formula & space group & case & functional & remark & ΔE$_f$ [eV] \\
\hline
Cs2S & Pnma & neutral Kr interstitial, 48-atom cell, Cs-rich & DFT-r2SCAN & - & 1.36 \\
Mg-Ru-Pt compound Mg$_2$RuPt$_9$ & P4/mmm, no. 123 & neutral vacancy on the Mg sublattice, 24-atom cell, from the pure elements & OFR2 & doubtful: it includes the strain energy of another functional's geometry & 3.26 \\